Calculated properties

As₂F₂SbV (#187), under biaxial strain of -4.5% in the (0001) plane | PBE+D3(BJ) | cell parameter a 2.864 Å | c 12.94 Å | theoretical density 6.512 g/cm^3 | mean nearest-neighbour (NN) spacing 2.503 Å | min. F–1NN distance 2.411 Å | maximum distance from F to its first-shell neighbors 2.411 Å
GeSi₁₀Sn (#8), under biaxial strain of -1% in the (100) plane | MACE-MPA-0 (machine-learned potential) | cell volume per atom 21.5 A^3/atom